First-principles data

r2SCAN+rVV10 run on defect-pyrochlore CdTiO3, stress-free, space group Fd-3m (remark: not checked against measurements; the defect-pyrochlore cell is probably only metastable; the defect-pyrochlore cell's phonons weren't tested) finished: shortest cell length = 9.957 Å, intermediate lattice parameter = 9.957 Å, longest lattice parameter = 9.957 Å, unit-cell volume per formula unit (V/Z) = 61.69 Å³, max. displacement from ideal site = 0.18 Å
r2SCAN+rVV10 run on TiO2 (brookite, 5 Hf in place of Ti per 8 f.u. cell), one quasi-random cell, stress-free, space group P1 (remark: not checked against measurements; the brookite cell's phonons weren't tested) finished: shortest cell length = 5.350 Å, intermediate lattice parameter = 5.626 Å, longest lattice parameter = 9.613 Å, unit-cell volume per formula unit (V/Z) = 36.17 Å³, max. displacement from ideal site = 0.18 Å
r2SCAN+rVV10 run on anatase-type TiO2 containing 2 oxygen vacancies and 2 Ti-site Zn for every 8 formula units, lowest arrangement found, stress-free, space group P21 (remark: not checked against measurements; the anatase cell is probably only metastable; the anatase cell is partly reconstructed) finished: shortest cell length = 3.384 Å, intermediate lattice parameter = 3.845 Å, longest lattice parameter = 10.242 Å, unit-cell volume per formula unit (V/Z) = 33.31 Å³, max. displacement from ideal site = 1.26 Å
r2SCAN+rVV10 run on anatase TiO2 supercell of 8 formula units with 1 Sc substituting for Ti and 1 Cl for O, lowest arrangement found, stress-free, space group P1 (remark: not checked against measurements) finished: shortest cell length = 3.807 Å, intermediate lattice parameter = 3.894 Å, longest lattice parameter = 9.662 Å, unit-cell volume per formula unit (V/Z) = 35.81 Å³, max. displacement from ideal site = 0.86 Å
r2SCAN+rVV10 run on Sc/P co-substituted anatase TiO2 with 1 Sc and 1 P on the Ti sublattice per 8 f.u., lowest arrangement found, stress-free, space group Cm (remark: not checked against measurements) finished: shortest cell length = 3.618 Å, intermediate lattice parameter = 3.761 Å, longest lattice parameter = 9.940 Å, unit-cell volume per formula unit (V/Z) = 33.81 Å³, max. displacement from ideal site = 0.66 Å
r2SCAN+rVV10 run on anatase TiO2 with 1 N for O and 1 interstitial H in 16 formula units, lowest arrangement found, stress-free, space group Pm (remark: not checked against measurements) finished: shortest cell length = 3.772 Å, intermediate lattice parameter = 3.785 Å, longest lattice parameter = 9.540 Å, unit-cell volume per formula unit (V/Z) = 34.05 Å³, max. displacement from ideal site = 0.42 Å
r2SCAN+rVV10 run on brookite TiO2 with 4 Sc for Ti and 2 O vacancies in 8 formula units, lowest arrangement found, stress-free, space group P1 (remark: not checked against measurements; the brookite cell is probably only metastable; the brookite cell is partly reconstructed; the brookite cell's phonons weren't tested) finished: shortest cell length = 5.112 Å, intermediate lattice parameter = 5.275 Å, longest lattice parameter = 10.236 Å, unit-cell volume per formula unit (V/Z) = 34.02 Å³, max. displacement from ideal site = 1.29 Å
r2SCAN+rVV10 run on α-PbO2-type TiO2 with 1 Ba substituted for Ti and 1 O vacancy per 16 formula units, lowest arrangement found, stress-free, space group P1 (remark: not checked against measurements; the α-PbO2-type cell is partly reconstructed; the α-PbO2-type cell's phonons weren't tested) finished: shortest cell length = 4.588 Å, intermediate lattice parameter = 4.994 Å, longest lattice parameter = 5.505 Å, unit-cell volume per formula unit (V/Z) = 31.53 Å³, max. displacement from ideal site = 1.23 Å
r2SCAN+rVV10 run on brookite TiO2 with 2 Ca for Ti and 2 O vacancies in 8 formula units, lowest arrangement found, stress-free, space group P21 (remark: not checked against measurements; the brookite cell is probably only metastable; the brookite cell is partly reconstructed; the brookite cell's phonons weren't tested) finished: shortest cell length = 5.231 Å, intermediate lattice parameter = 5.390 Å, longest lattice parameter = 10.644 Å, unit-cell volume per formula unit (V/Z) = 36.70 Å³, max. displacement from ideal site = 1.39 Å
r2SCAN+rVV10 run on α-PbO2-type TiO2 with 1 Ba substituted for Ti and 1 O vacancy per 8 formula units, lowest arrangement found, stress-free, space group P1 (remark: not checked against measurements; the α-PbO2-type cell is probably only metastable; the α-PbO2-type cell is partly reconstructed; the α-PbO2-type cell's phonons weren't tested) finished: shortest cell length = 4.602 Å, intermediate lattice parameter = 5.066 Å, longest lattice parameter = 5.506 Å, unit-cell volume per formula unit (V/Z) = 32.08 Å³, max. displacement from ideal site = 0.84 Å
r2SCAN+rVV10 run on 4H hexagonal AgTaO3, stress-free, space group P-62c (remark: not checked against measurements; the 4H hexagonal cell's phonons weren't tested) finished: shortest cell length = 5.799 Å, intermediate lattice parameter = 5.799 Å, longest lattice parameter = 9.671 Å, unit-cell volume per formula unit (V/Z) = 70.41 Å³, max. displacement from ideal site = 2.42 Å
r2SCAN+rVV10 run on TiO2 (brookite, 5 Ge in place of Ti per 8 f.u. cell), one quasi-random cell, stress-free, space group P1 (remark: not checked against measurements; the brookite cell's phonons weren't tested) finished: shortest cell length = 5.060 Å, intermediate lattice parameter = 5.328 Å, longest lattice parameter = 8.935 Å, unit-cell volume per formula unit (V/Z) = 30.11 Å³, max. displacement from ideal site = 0.10 Å